Computed values

monoclinic ordered BiSeI0.25Br0.5Cl0.25 [Cm, #8] was studied in LDA (remark: doubtful: it includes the strain energy of another functional's geometry), where its energy relative to the composition-weighted average of Bi2Se2IBr and Bi2Se2BrCl in their Pm forms equals 3.439 meV per atom.